Calculations on a 2D sheet of CaMgSbI (No. 166) (1-layer slab) with HSE06+D3 yield a mean distance to the nearest neighbour of 2.989 Å, a height between the outermost atoms of 11.03 Å and a lattice constant a of 4.603 Å.
Calculations on a (101)-oriented surface of Sc2Cu2Bi intermetallic (No. 127) (6.7 Å thick film) with DFT (r2SCAN) yield a mean distance to the nearest neighbour of 2.540 Å, a distance between the film's outermost nuclei of 5.588 Å and a shortest distance between two atoms of 2.377 Å.
Calculations on a (110)-oriented surface of Ca2Zn3Ge (calcium zinc germanide) (No. 26) (3.8 Å thick film) with DFT (PBEsol) yield a mean distance to the nearest neighbour of 2.659 Å, a distance between the film's outermost nuclei of 2.954 Å and a shortest distance between two atoms of 2.459 Å.
With DFT (r2SCAN), we obtain for a (010)-oriented surface of SrZn2Al5 intermetallic (No. 71) (7.3 Å thick film) a mean distance to the nearest neighbour of 2.640 Å, a distance between the film's outermost nuclei of 6.042 Å and a shortest distance between two atoms of 2.530 Å.
With hybrid DFT (HSE06), we obtain for a (10-11)-oriented surface of hexagonal germania (13.8 Å thick film) a mean distance to the nearest neighbour of 1.708 Å, a distance between the film's outermost nuclei of 12.50 Å and a shortest distance between two atoms of 1.630 Å.
With DFT (r2SCAN), we obtain for the (110) surface of VW8 (I4/mmm) (19.9 Å film) a mean distance to the nearest neighbour of 2.689 Å, a distance between the film's outermost nuclei of 17.65 Å and a shortest distance between two atoms of 2.642 Å.
Calculations on a (11-20)-oriented surface of Y3C (yttrium carbide) (No. 166) (3.5 Å thick film) with DFT (r2SCAN) yield a mean distance to the nearest neighbour of 2.576 Å, a distance between the film's outermost nuclei of 1.835 Å and a shortest distance between two atoms of 2.268 Å.
With DFT (r2SCAN), we obtain for a (010)-oriented surface of Ti2TaAl3 intermetallic (No. 65) (17.8 Å thick film) a mean distance to the nearest neighbour of 2.797 Å, a distance between the film's outermost nuclei of 15.87 Å and a shortest distance between two atoms of 2.771 Å.
Calculations on a (010)-oriented surface of V3W3Cr2 intermetallic (No. 71) (6.4 Å thick film) with DFT (r2SCAN) yield a mean distance to the nearest neighbour of 2.544 Å, a distance between the film's outermost nuclei of 4.330 Å and a shortest distance between two atoms of 2.475 Å.
Calculations on a (100)-oriented surface of Au2PdSn intermetallic (No. 119) (6.1 Å thick film) with DFT (r2SCAN) yield a mean distance to the nearest neighbour of 2.821 Å, a distance between the film's outermost nuclei of 4.359 Å and a shortest distance between two atoms of 2.741 Å.
With DFT (r2SCAN), we obtain for the (11-20) surface of Fe4Ni3 (R3m) (6.2 Å film) a mean distance to the nearest neighbour of 2.405 Å, a distance between the film's outermost nuclei of 5.147 Å and a shortest distance between two atoms of 2.312 Å.
With DFT (PBEsol), we obtain for the (100) surface of MgAg2TiSe4 (I-4) (11.8 Å film) a mean distance to the nearest neighbour of 2.459 Å, a distance between the film's outermost nuclei of 11.23 Å and a shortest distance between two atoms of 2.349 Å.